Computed values

AM05 run on PdSe2 [P63/mmc], at 3 GPa (remark: doubtful: it includes the strain energy of another functional's geometry) finished: enthalpy relative to the 1T phase = 265.6 meV atom⁻¹